Simulation summary

When LaBiAl2O6 [P4/mmm, tetragonal] is calculated with r²SCAN+D3(BJ)-ATM, the electron band mass is 0.44 mₑ. When WMoSTe3 [P3m1] (-1.2% biaxial strain in the (0001) plane) is calculated with r2SCAN meta-GGA, the electron band mass is 0.87 mₑ. We ran vdW-DF-C09 on Ti2SnSiO8 [Pmmm, orthorhombic] (pressure: 8 GPa) and found that its electron band mass is 0.82 mₑ. We ran DFT (PBEsol) on HgZnS2 [P3m1, trigonal] (biaxial ε_∥ = -1%, (11-20) plane) and found that its electron band mass is 0.07 mₑ. We ran GFN1-xTB (tight binding) on GeSi4C5 [P3m1, trigonal] and found that its electron band mass is 0.54 mₑ. When YSc2InN4 [I4/mmm] (-2.4% uniaxial strain along [110]) is calculated with DFT (PBE), the electron band mass is 0.32 mₑ. We ran DFT-LDA on Ta2O5 [Cmmm, orthorhombic] ([010], [100] shear strain component = +1.5%) (remark: doubtful) and found that its electron band mass is 0.39 mₑ. We ran r2SCAN meta-GGA on Ga2AlNAs2 [I-4m2, tetragonal] and found that its electron band mass is 0.08 mₑ. When TiSi2O6 [C222, orthorhombic] ((001) biaxial strain, ε_∥ = +1.5%, ε_⊥ = 0) is calculated with DFT (PBEsol) (remark: doubtful), the electron band mass is 2.87 mₑ. We ran LAK on β-LiAlH4 (uniaxial ε_[001] = +2%, ε_⊥ = 0) (remark: doubtful) and found that its electron band mass is 0.58 mₑ. When SnGeO4 [C2/m, monoclinic] is calculated with DFT (PBE), the electron band mass is 0.42 mₑ. We ran PBE+D3(BJ) on RbAlPBr [Cc, monoclinic] (biaxial ε_∥ = +1%, (100) plane) and found that its electron band mass is 0.29 mₑ. When MoSTe [R3m, rhombohedral] is calculated with PBE+D2, the electron band mass is 0.62 mₑ. We ran DFT (PBE) on Sr2CaTi2O7 [I4mm, tetragonal] ([001], [110] shear strain component = +0.75%) (remark: doubtful: the cells may differ in a second way, such as a distortion that only some of them made, so their differences needn't come from the stated change) and found that its electron band mass is 0.65 mₑ. When rutile (TiO2) (biaxial ε_∥ = -3%, (001) plane) is calculated with r2SCAN meta-GGA, the electron band mass is 0.89 mₑ. Measurements on unstrained TiO2 (anatase, I41/amd) find an electron mass of 1 m_e (single crystal). We ran DFT (PBEsol) on ZrP2S6 [Fdd2] (+2.4% biaxial strain in the (100) plane, other dimensions held) and found that its electron band mass is 1.59 mₑ.